| crystal | case | method | remark | IP [eV] |
|---|---|---|---|---|
| SbGaSe2Te | sheet | r²SCAN | doubtful | 4.44 |
| PtS2Se2Zr | freestanding sheet, +3% uniaxial strain along the shortest lattice vector | MS2 | doubtful | 6.07 |
| GaSe | sheet | r²SCAN | - | 6.04 |
| O2S3SeTiZr | freestanding sheet, biaxially strained in plane by +1% | HSE06 | doubtful | 5.90 |